| Compound | Symmetry | Functional | Remark | Magnetic moment [μ_B/atom] |
|---|---|---|---|---|
| DySiTe3 | P-31m | r2SCAN meta-GGA | 4f moments left out | 0.00 |
| PtW2Mo6Se16 | P3m1 | r2SCAN+rVV10 | - | 0.00 |
| YInSe2 | P6_3/mmc | r2SCAN meta-GGA | - | 0.00 |
| Y2RuPd | Fm-3m | r2SCAN meta-GGA | - | 0.00 |
| Cd2OF2 | P-3m1 | r2SCAN+rVV10 | - | 0.00 |
| WS3 | P21/m | r2SCAN+rVV10 | - | 0.00 |
| La3Lu | Pm-3m | DFT (PBE) | - | 0.00 |
| YPdPo | F-43m | r2SCAN+rVV10 | - | 0.00 |